RbAu (No. 221) by DFT-r2SCAN -> energy of formation -0.30 eV per atom
GdTaIr2Sb2 (No. 122) by DFT-r2SCAN -> energy of formation -0.84 eV per atom
Pb2HgF6 (No. 159) by DFT-PBEsol -> energy of formation -2.01 eV per atom
ZrCoNi4 (F-43m) by DFT-r2SCAN -> energy of formation -0.28 eV per atom